First-principles data

Sn3GaAu4Sr2 (space group P-4m2, #115)
functional: DFT (r2SCAN)
R(450 nm): 49 %
R(550 nm): 57 %
R(633 nm): 60 %
R(650 nm): 61 %

Bi3La10Sb3 (space group P-62m, #189), 121Sb Mössbauer effect
functional: r2SCAN+rVV10
isomer shift (IS) at the Sb site relative to InSb: 1.25 mm/s
nuclear quadrupole coupling constant of antimony: -2.30 mm/s
principal component of the electric field gradient at the antimony site: 5.25 ×10²¹ V/m²
ηQ(Sb): 0.83